First-principles data

Neutral Pt_La (next to 1 La, 12 Pt and 3 Zn) in monoclinic La₃Pt₈Zn [#8] (36-atom host supercell, chemical potentials taken from the elemental phases) was studied in DFT-PBEsol, where its formation enthalpy equals 3.08 eV.
Neutral Pt_Co in tetragonal Co₂FeNi₄Pt [#99] (32-atom host supercell, chemical potentials taken from the elemental phases) was studied in optPBE-vdW (remark: doubtful: it includes the strain energy of another functional's geometry), where its formation enthalpy equals 0.13 eV.
Within DFT-PBEsol, neutral V_Ge (site 4 of 4) in tetragonal Ge₃Si₂Sn [#115] (24-atom host supercell, chemical potentials taken from the elemental phases) (remark: doubtful) is found to have a formation enthalpy of 1.04 eV.
Neutral V_Fe in tetragonal Ba₃Fe₂O₅Te [#123] (33-atom host supercell, chemical potentials taken from the elemental phases) was studied in DFT-PBEsol (remark: not the ground state), where its formation enthalpy equals 0.99 eV.